Relaxed structures from a DFT study of the aqueous equilibrium [Ge(C2H3O2)(OH)5]²⁻ + C2H4O2 ⇌ [Ge(C2H3O2)2(OH)4]²⁻ + H2O; ligand, in any protonation state: acetate

They can include metastable forms and fragments. Learned potentials proposed many of the starting structures.

A dissolved species (4 C, 1 Ge, 10 H and 8 O atoms, charge -2, singlet), relaxed in B3LYP-D4 in a continuum of water:
23
pbc="F F F"
Ge -1.253 1.001 -0.791
O -0.735 -2.087 0.552
C -0.658 -1.136 1.361
C -0.204 -1.376 2.785
O -0.923 0.088 1.07
H 0.806 -0.951 2.906
H -0.173 -2.448 3.018
H -0.866 -0.854 3.49
O 0.661 0.254 -1.201
C 1.781 0.471 -0.609
C 2.917 -0.439 -1.024
O 1.96 1.348 0.265
H 2.715 -1.45 -0.636
H 3.877 -0.086 -0.627
H 2.965 -0.512 -2.121
O -2.941 1.548 -0.199
O -1.29 1.79 -2.486
O -1.857 -0.623 -1.464
O -0.505 2.501 -0.022
H -1.51 -1.328 -0.875
H -1.605 1.134 -3.124
H 0.422 2.278 0.207
H -3.584 0.879 -0.474

A dissolved species (4 C, 1 Ge, 10 H and 8 O atoms, charge -2, singlet), relaxed in B3LYP-D4 in a continuum of water:
23
pbc="F F F"
Ge -1.05 1.048 -0.624
O -0.888 -1.975 0.95
C -0.8 -0.98 1.701
C -0.531 -1.153 3.18
O -0.909 0.239 1.304
H 0.494 -0.81 3.393
H -0.629 -2.204 3.482
H -1.217 -0.524 3.767
O 0.864 0.212 -0.751
C 1.52 -0.117 -1.807
C 2.784 -0.912 -1.555
O 1.173 0.171 -2.973
H 3.413 -0.394 -0.815
H 3.35 -1.07 -2.482
H 2.51 -1.889 -1.124
O -2.772 1.664 -0.23
O -0.932 1.828 -2.299
O -1.7 -0.569 -1.251
O -0.21 2.506 0.202
H -1.457 -1.255 -0.594
H -0.226 1.341 -2.772
H -0.091 2.298 1.14
H -2.698 2.546 0.16

A dissolved species with 12 outer waters (4 C, 1 Ge, 34 H and 20 O atoms, charge -2, singlet), relaxed in B3LYP-D4 in a continuum of water:
59
pbc="F F F"
Ge -0.289 -0.151 -0.309
O 0.481 -3.404 0.115
C 0.267 -2.759 1.169
C 0.461 -3.395 2.523
O -0.111 -1.532 1.188
H 1.351 -2.946 2.993
H 0.605 -4.479 2.439
H -0.4 -3.172 3.169
O 1.702 -0.457 -0.602
C 2.706 -0.298 0.183
C 4.024 -0.806 -0.345
O 2.623 0.226 1.318
H 3.978 -1.906 -0.402
H 4.857 -0.511 0.304
H 4.185 -0.431 -1.366
O -2.124 -0.025 0.054
O -0.265 1.153 -1.655
O -0.498 -1.537 -1.555
O 0.093 1.076 1.031
H -0.143 -2.357 -1.143
H -0.817 0.881 -2.416
H 1.011 0.886 1.333
H -2.624 -0.449 -0.669
O -3.122 -0.606 2.559
H -2.819 -0.507 1.626
H -2.533 0.028 3.025
O -0.087 3.785 1.01
H -0.594 3.927 0.179
H 0.026 2.798 1.013
O -1.575 3.546 -1.337
H -2.344 3.232 -0.809
H -1.058 2.712 -1.477
O -1.187 1.206 3.452
H -0.73 1.109 2.579
H -1.454 2.151 3.465
O 1.973 1.313 -3.17
H 1.196 1.32 -2.549
H 1.799 2.035 -3.792
O -1.768 3.955 3.148
H -1.348 4.523 3.81
H -1.158 3.979 2.364
O -1.712 0.449 -4.066
H -1.746 1.127 -4.757
H -0.907 -0.092 -4.258
O 4.743 0.645 3.001
H 4.007 0.494 2.359
H 5.192 1.439 2.676
O 0.593 -1.065 -4.004
H 1.198 -0.31 -3.843
H 0.259 -1.292 -3.096
O 1.314 -6.009 0.046
H 0.991 -5.077 0.11
H 0.547 -6.551 0.279
O -3.059 -1.433 -2.394
H -2.131 -1.649 -2.119
H -2.907 -0.738 -3.064
O -3.414 2.33 0.358
H -4.316 2.155 0.051
H -2.94 1.459 0.267
